Q: What does r²SCAN+rVV10 give for hexagonal Ru2B3(10-10) on a tetragonal CdGeAs2(101) substrate (remark: this method failed a lab check: work of separation)?
A: The work of separation is 1.69 J m-2.

Task: estimate the r²SCAN+rVV10 result for trigonal NiTe2(0001) on a triclinic HfZrO4(101) [baddeleyite (-101)] substrate (remark: this method failed a lab check: work of separation).
Answer: work of separation 0.51 J m-2

Q: What does r²SCAN+rVV10 give for orthorhombic Al2TiO5(010) on a rhombohedral InSe(0001) substrate?
A: The work of separation is 0.28 J m-2, the shortest nearest-neighbour distance across the interface is 3.12 angstrom and the interface dipole is 0.04 eV.

Task: estimate the r²SCAN+rVV10 result for tetragonal TiAl3(112) on a monoclinic TaON(100) substrate (remark: this method failed a lab check: work of separation).
Answer: work of separation 2.08 J m-2